Formula  Symmetry  Case  Method  Remark  Energy of substitution [eV]
rhombohedral Te<sub>4</sub>O<sub>9</sub>  R-3  point defect Pd<sub>Te</sub> (6-fold site), 1 in 8  DFT-LDA  doubtful: it includes the strain energy of another functional's geometry  5.1
orthorhombic lanthanum tantalate  -  point defect Sc<sub>Ta</sub>, 1 in 4  AM05  doubtful: it includes the strain energy of another functional's geometry  4.2
tetragonal ZrPt<sub>6</sub>Sn  P4/mmm  point defect Ga<sub>Sn</sub>, 1 in 4  r2SCAN meta-GGA  -  -0.4
Ag3NO3Se  R3c  Ge substituting for O, 1 in 12  optB88-vdW  doubtful: it includes the strain energy of another functional's geometry  0.9
cubic ZrNbV<sub>4</sub>  F-43m  point defect Mn<sub>V</sub>, 1 in 16  rMS-RPBEl  doubtful: it includes the strain energy of another functional's geometry  -0.7
tetragonal K<sub>2</sub>NaIrCl<sub>6</sub>  I4/m  point defect I<sub>Cl</sub> (2-fold site), 1 in 18  r2SCAN meta-GGA  -  1.0
orthorhombic cesium lead tribromide  Cmcm  point defect Se<sub>Br</sub> (4-fold site), 1 in 18  HSE06 hybrid DFT  doubtful: it includes the strain energy of another functional's geometry  2.7
Zr3SnN  Cmcm  Al substituting for Sn, 1 in 6  DFT (PBEsol)  -  0.4
tetragonal TiIrCo<sub>6</sub>  P4/mmm  point defect Ag<sub>Ir</sub>, 1 in 4  PET-OMat-S (machine-learned potential)  -  1.3
SrMg2Au  Cmcm  La substituting for Sr, 1 in 8  r²SCAN+SOC  doubtful: it includes the strain energy of another functional's geometry  -0.2
double perovskite Ba<sub>2</sub>YSbO<sub>6</sub>  Fm-3m  point defect Bi<sub>Sb</sub>, 1 in 4  r²SCAN+rVV10  -  3.0
cubic trichromium silicide  Pm-3n  point defect In<sub>Cr</sub>, 1 in 24  HSE06 hybrid DFT  -  3.2
orthorhombic NbW<sub>2</sub>MoS<sub>8</sub>  Imm2  point defect Sb<sub>W</sub>, 1 in 4  rev-vdW-DF2  doubtful: it includes the strain energy of another functional's geometry  5.6
rhombohedral Ti<sub>5</sub>Al<sub>2</sub>C<sub>2</sub>N  R-3m  point defect Nb<sub>Ti</sub> (next to 3 C), 1 in 20  HSE06 hybrid DFT  -  0.3
hexagonal WRh<sub>3</sub>  P6<sub>3</sub>/mmc  point defect Cr<sub>Rh</sub>, 1 in 18  HSE06 hybrid DFT  -  1.3
tetragonal Pd<sub>9</sub>AgBi<sub>2</sub>  P4/mmm  point defect Zn<sub>Pd</sub> (site 2 of 4), 1 in 18  DFT (PBEsol)  -  -0.2